Calculated properties

[HSE06 hybrid DFT] GaN, V_N center, total magnetic moment 1 μB for q = +2 and 0 μB for q = +1 (remark: one charge is never the lowest (negative U); such barriers missed their lab check, and real ones can be far lower): Marcus barrier for electron capture in charge state +2 = 1.09 eV, hole capture barrier Eb (classical, CCD, initial charge state q = +1) = 0.06 eV, Eb (Marcus), hole capture, q = +1 = 0.06 eV